Computed values

| crystal | symmetry | functional | result |
|---|---|---|---|
| AgSeS | R3m | r²SCAN | interband ε2 (3 eV) 2.9; interband ε2 (5 eV) 4.1 |
| Ni2PdSe4 | P-1 | r²SCAN | interband ε2 (0.5 eV) 62; interband ε2 (0.75 eV) 46; interband ε2 (1 eV) 38; interband ε2 (1.25 eV) 29; interband ε2 (1.5 eV) 24; interband ε2 (2 eV) 17 |
| LaAg<sub>2</sub>Sn<sub>2</sub> | C2/m | r²SCAN | interband ε2 (3 eV) 14; interband ε2 (5 eV) 6.5 |
| Ba2SrLaS4 | P2/m | r2SCAN+rVV10 | interband ε2 (0.5 eV) 0.10; interband ε2 (0.75 eV) 1.5; interband ε2 (1 eV) 0.59; interband ε2 (1.25 eV) 0.34; interband ε2 (1.5 eV) 0.44; interband ε2 (2 eV) 0.51 |
| Zr<sub>2</sub>MnPt | P4/mmm | r²SCAN | interband ε2 (0.5 eV) 73; interband ε2 (0.75 eV) 64; interband ε2 (1 eV) 46; interband ε2 (1.25 eV) 32; interband ε2 (1.5 eV) 31; interband ε2 (2 eV) 16 |
| Ca<sub>3</sub>GaSn<sub>12</sub> | P4/mmm | r²SCAN | interband ε2 (0.5 eV) 210; interband ε2 (0.75 eV) 189; interband ε2 (1 eV) 108; interband ε2 (1.25 eV) 57; interband ε2 (1.5 eV) 38; interband ε2 (2 eV) 20 |
| LiCu<sub>2</sub>O<sub>3</sub> | Pmmn | r²SCAN | interband ε2 (3 eV) 9.6; interband ε2 (5 eV) 1.6 |
| AgZn<sub>4</sub>Al<sub>5</sub> | C2/m | r²SCAN | interband ε2 (0.5 eV) 135; interband ε2 (0.75 eV) 50; interband ε2 (1 eV) 22; interband ε2 (1.25 eV) 13; interband ε2 (1.5 eV) 11; interband ε2 (2 eV) 18 |
| CaPd<sub>3</sub>Sb<sub>2</sub> | C2/m | r²SCAN | interband ε2 (3 eV) 11; interband ε2 (5 eV) 6.6 |
| Th<sub>6</sub>C<sub>3</sub>N<sub>2</sub>H | C2/m | r²SCAN | interband ε2 (0.5 eV) 78; interband ε2 (0.75 eV) 43; interband ε2 (1 eV) 16; interband ε2 (1.25 eV) 9.2; interband ε2 (1.5 eV) 7.5; interband ε2 (2 eV) 7.3 |
| La6CuAl | I4/mmm | r²SCAN | interband ε2 (0.5 eV) 84; interband ε2 (0.75 eV) 48; interband ε2 (1 eV) 42; interband ε2 (1.25 eV) 39; interband ε2 (1.5 eV) 32; interband ε2 (2 eV) 21 |
| Hf2CoRh | P4/mmm | r²SCAN | interband ε2 (0.5 eV) 43; interband ε2 (0.75 eV) 30; interband ε2 (1 eV) 27; interband ε2 (1.25 eV) 27; interband ε2 (1.5 eV) 20; interband ε2 (2 eV) 14 |
| BaCaMg2 | P4/mmm | r²SCAN | interband ε2 (3 eV) 5.5; interband ε2 (5 eV) 2.2 |
| NiRh<sub>4</sub>Ge<sub>2</sub> | R-3m | r²SCAN | interband ε2 (0.5 eV) 41; interband ε2 (0.75 eV) 52; interband ε2 (1 eV) 48; interband ε2 (1.25 eV) 35; interband ε2 (1.5 eV) 29; interband ε2 (2 eV) 21 |
| Sr2AlSi3 | Imm2 | r²SCAN | interband ε2 (3 eV) 10; interband ε2 (5 eV) 7.1 |
| Y<sub>2</sub>Rh<sub>3</sub>Si | R-3m | r²SCAN | interband ε2 (3 eV) 12; interband ε2 (5 eV) 7.8 |
| Ca<sub>4</sub>Ir<sub>7</sub>As<sub>6</sub> | Im-3m | r²SCAN | interband ε2 (3 eV) 15; interband ε2 (5 eV) 9.6 |
| Ca<sub>2</sub>Co<sub>2</sub>RhIr<sub>2</sub>B<sub>4</sub> | Fmmm | r²SCAN | interband ε2 (3 eV) 11; interband ε2 (5 eV) 6.7 |
| Al8 Cu4 Tb1 | No. 139 | r²SCAN | interband ε2 (3 eV) 22; interband ε2 (5 eV) 6.5 |
| NdPdCd2 | Cmcm | r²SCAN | interband ε2 (3 eV) 11; interband ε2 (5 eV) 5.6 |
| RhPd5Sn2 | Pbam | r²SCAN | interband ε2 (0.5 eV) 34; interband ε2 (0.75 eV) 39; interband ε2 (1 eV) 39; interband ε2 (1.25 eV) 50; interband ε2 (1.5 eV) 53; interband ε2 (2 eV) 28 |
| Hf<sub>2</sub>Cu<sub>2</sub>Sn | Cmmm | r²SCAN | interband ε2 (0.5 eV) 45; interband ε2 (0.75 eV) 30; interband ε2 (1 eV) 31; interband ε2 (1.25 eV) 25; interband ε2 (1.5 eV) 18; interband ε2 (2 eV) 23 |
| Fr<sub>2</sub>AgBr<sub>4</sub> | I4/mmm | r2SCAN+rVV10 | interband ε2 (0.5 eV) 16; interband ε2 (0.75 eV) 1.9; interband ε2 (1 eV) 0.67; interband ε2 (1.25 eV) 2.4; interband ε2 (1.5 eV) 1.7; interband ε2 (2 eV) 1.7 |
| Sc2CoNiAl4 | Amm2 | r²SCAN | interband ε2 (0.5 eV) 47; interband ε2 (0.75 eV) 35; interband ε2 (1 eV) 23; interband ε2 (1.25 eV) 27; interband ε2 (1.5 eV) 28; interband ε2 (2 eV) 20 |